Computed values

Crystal, Space group, Method, B_0 [GPa], expt.
NbOsIr, I41/amd, r²SCAN, 311, -
RaCdO2, I4/mcm, r²SCAN, 65, -
OsGa2, I4/mmm, r2SCAN+rVV10, 211, -
NiFe2O4, #28, r2SCAN+U, 190, "NiFe2O4 (spinel, Fd-3m): bulk modulus 182.3 GPa"
BaTa2Se4, Pmm2, r2SCAN+rVV10, 72, -
Na3BI6, #12, r²SCAN, 7, -
HfZn, #221, r²SCAN, 126, -
T′-La2CuO4, I4/mmm, r2SCAN+U, 138, "La2CuO4 (orthorhombic, Cmce): bulk modulus 150 GPa (powder, energy-dispersive synchrotron X-ray diffraction)"
Sr2MnO3, Immm, r²SCAN, 105, -
FeInWO6, P312, r2SCAN+U, 178, -
ScCo2Sn, I4/mmm, r²SCAN, 126, -
ZnTi5N6, #12, r²SCAN, 279, -
Cs2BaMn4P4, #139, r2SCAN+rVV10, 32, -
Cu2Au5Al, Pbam, r²SCAN, 152, -
Nb5TcO15, #9, r²SCAN, 124, -
Na4CdOF4, #123, r²SCAN, 72, -